SnTaSe2 (P6_3/mmc) was studied in DFT-LDA (remark: doubtful), where its density of states within about 0.4 eV of the Fermi level equals 0.417 states/eV per atom. Within DFT (PBEsol), a Co-on-Cu substitution (site 6 of 6) in AlCu6Ti3 (Amm2) (with 8.33% cobalt) is found to have a density of states within about 0.4 eV of the Fermi level of 0.684 states/eV per atom, a net spin moment of the cell of 0.002 μB and a largest spin moment on one atom of 0.002 μB.